First-principles data

- InGaZnO<sub>4</sub> (amorphous, low density, 4.75 g/cm³), O atom (bonded to 2 Ga and 1 Zn; 2.82 Å from the defect) (the lower in coupling of 2 such) at an O vacancy (charge 0; the missing O was bonded to 1 In, 1 Ga and 1 Zn; nearest metals Ga at 1.5 Å, In at 1.9 Å, Zn at 2.2 Å, Ga at 3.3 Å and Ga at 3.4 Å): LAK on r2SCAN geometries (remark: such values missed their lab check; a learned potential made the glass) electric quadrupole coupling constant C_Q of the O-17 nucleus -3.92 MHz